Computed values

Q: What does DFT (r2SCAN) give for an O atom (bonded to 4 Zn; 3.01 Å from the defect) at interstitial H (charge -1; as H on metal; nearest metals Zn at 1.6 Å, Zn at 1.6 Å, Zn at 2.6 Å, Zn at 2.7 Å and Zn at 2.9 Å) in amorphous indium zinc oxide with an atomic In:Zn ratio of 1:5 (remark: such values missed their lab check; a learned potential made the glass; the structure isn't a minimum in HSE06; usually not the lowest form at this charge; includes a lasting rearrangement of the glass)?
A: The C_Q(¹⁷O) is 3.33 MHz and the η_Q is 0.54.

Task: estimate the harmonic transition-state theory on r2SCAN+rVV10//rev-vdW-DF2 result for the reaction Mo(CH2CHCH2)Cp(CO)2* → Mo(CH2CHCH2)Cp(CO)* + CO* on Mo(111) (remark: the same calculation in rev-vdW-DF2 missed its lab check on barriers; an adsorbate's ring lies on the surface, and has nearly left its metal).
Answer: lg(k_rev/s⁻¹) at 300 °C, site-normalised, unit coverages 4.1

Q: What does r2SCAN+rVV10 on rev-vdW-DF2 geometries give for an ordered monolayer of the alcohol C10H5F17O (R-OH → RO* + ½ H2, R = 1H,1H,2H,2H-perfluorodecyl) on bare Al(111) substrate (remark: not checked against measurements; a thicker slab binds a little more weakly; a small difference, which magnifies errors)?
A: The incremental reaction energy per added molecule (2.42 → 2.90 nm⁻², negative if exothermic) is -0.9 eV and the incremental reaction energy per added molecule (2.90 → 3.63 nm⁻², negative if exothermic) is -2.2 eV.

Task: estimate the rev-vdW-DF2//r2SCAN+rVV10 result for (benzene)(1,3-cyclohexadiene)ruthenium adsorbed on bare monoclinic WO3(001) (non-dissociative adsorption, θ = 0.92 nm⁻²) (remark: not checked against measurements; the gap nearly closes, so it's sensitive to the cell and method).
Answer: electronic adsorption energy ΔE_ads, exothermic negative -1.23 eV

Task: estimate the PBE0-D3(BJ)//ωB97X-D3(BJ) result for the production of NCO⁻ plus V(NCO)₃ by dissociative attachment of a free electron to vapor-phase V(NCO)₄ (remark: not checked against measurements; a structure keeps a stray imaginary mode).
Answer: thermochemical threshold at 0 K -0.12 eV

Task: estimate the DFT-PBEsol result for the band of the Ge-H stretch of GeH bonded to three Ge (4 modes per cell) at the reacting site after the step S-H* + HfCl4 → S-HfCl3* + HCl on Ge(100)-(2×1), with one SH and one H on each dimer, and every SH on the same side of the row (1.3 nm² cell) (remark: the product may have lower forms).
Answer: intensity-weighted band center in the harmonic approximation 2038 cm^-1

Q: What does DFT (r2SCAN) give for Re at the coincidence heterointerface of Cu(111) on Si-terminated 3C-SiC(111) (lowest-energy site, one solute atom per 0.72 nm², 13:9 surface unit cell match, twist angle 13.9°, SiC strain -1.4% and -1.4%) (remark: an idealized interface, with no sites tried inside the SiC)?
A: The distance from the Re solute to the nearest C atom is 2.42 Å, the distance from the Re solute to the nearest Si atom is 2.52 Å, the distance from the Re solute to the nearest Cu atom is 2.56 Å, the Bader charge on the Re solute atom is -0.11 e, the Hirshfeld magnetic moment on the Re solute atom is 0.00 Bohr magnetons and the Voronoi volume of the Re solute is 12.5 Å³.

Q: What does DFT-PBEsol give for W self-diffusion along the coherent interface of W(001) with TiN(001) (commensurate 1:1 interface supercell, rotated 0°, TiN strained 5.9%/5.9%) (remark: the same calculation in r2SCAN missed its lab check; an idealized interface)?
A: The E_a along [010], with any defect formation energy included is 5.54 eV and the E_a along [1̄00], with any defect formation energy included is 5.54 eV.

Q: What does binary-encounter-Bethe (BEB) theory on Hartree-Fock orbitals with an ωB97M-V threshold give for gaseous ZnMe2(py) (name: dimethyl(pyridine)zinc) (remark: this method missed its lab check)?
A: The maximum total electron-impact ionization cross section is 20.7 Å².

Q: What does LDA on r2SCAN+rVV10 geometries give for a free-standing (001) film of 6 cation layers cut from polar orthorhombic (Pca21) Hf0.5Zr0.5O2 (polar axis c, Hf and Zr in alternate planes, 1×2 cell, with 2 × (OH⁻ added on the positive face and H⁺ added on the negative face), doped with 2 Lu for Hf and 1 O vacancy per 53 Å² cell, dopants in the middle layers) (remark: not checked against measurements; includes a rearrangement of a face)?
A: The E_sol, Lu from bixbyite Lu₂O₃, monoclinic HfO₂ given off is -0.056 eV per Lu.

Task: estimate the RPBE//r2SCAN+rVV10 result for the reaction O-H* + ZrBr4 → O-ZrBr3* + HBr (first ligand exchange) on hydroxylated α-Al₂O₃(0001) slab carrying 15.3 bridging OH groups per square nanometre (simulation cell of area 1.37 nm²) (remark: not checked against measurements).
Answer: reactant adsorption energy (negative if bound) -0.59 eV, final-state energy with the by-product desorbed, referenced to the isolated reactants -0.06 eV and net energy change from isolated reactants to isolated products at the most favorable site examined -0.49 eV

Task: estimate the ωB97M-V//ωB97X-D3(BJ) result for an intermediate of the gas-phase ligand exchange Mo(CH2CHCH2)4 + BH3 → MoH(CH2CHCH2)3 + BH2CH2CHCH2 (singlet, with both the old and the new bonds) (remark: not checked against measurements).
Answer: H_rel (298 K, separated reactants as zero) -76.8 kJ/mol

Q: What does DFT (r2SCAN) give for an O atom (bonded to 1 Ga and 3 Zn; 3.45 Å from the defect) at an O vacancy with one H 3.0 Å away (charge -1; as H on metal; the missing O was bonded to 2 Ga and 2 Zn; the metals nearest to the vacant site are Ga at 1.1 Å, Ga at 1.7 Å, Zn at 2.5 Å, Ga at 3.2 Å and Zn at 3.4 Å) in amorphous Ga-Zn oxide (Ga:Zn = 2:1) (remark: such values missed their lab check; a learned potential made the glass; metals trap two of the electrons; includes a lasting rearrangement of the glass; the sign means little, as η is near 1)?
A: The C_Q(¹⁷O) is 3.69 MHz and the η_Q is 0.94.

Q: What does PBEsol on HSE06 geometries give for Cl replacing O adjacent to N replacing O in baddeleyite (zirconia) (charge +3, spin 1/2, on the O site with 3 Zr at a mean 2.09 Å and the O site with 3 Zr at a mean 2.09 Å, about C1 symmetry, nucleus: Zr with 6 O at 2.07 to 2.34 Å and 1 N at 2.26 Å, 2.26 Å from the atom with the most spin) (remark: the isotropic part is numerically unsure by about 3 MHz; the isotropic part lacks core polarization)?
A: The isotropic ⁹¹Zr HFCC is 4.65 MHz.

Task: estimate the rev-vdW-DF2 result for oxygen interstitial in the subsurface region of Rh(100) (O adlayer at 5.2 at./nm² (3 at./cell), most weakly held atom buried at its energetically preferred site no more than 2.15 Å down, rest of the layer still on the surface).
Answer: largest atomic displacement in the host lattice caused by all the cell's oxygen atoms together 0.68 Å and host-lattice strain energy per cell due to all O atoms 2.10 eV

Q: What does ωB97M-V//r2SCAN+rVV10 give for the etch reaction SnF4(s) + 4 NH3(g) → Sn(NH2)4(g) + 4 HF(g) of SnF₄ (bulk) (I4/mmm) (remark: only r2SCAN+rVV10 has a lab check's verdict)?
A: The overall reaction energy, normalised to the number of atoms removed is 3.99 eV.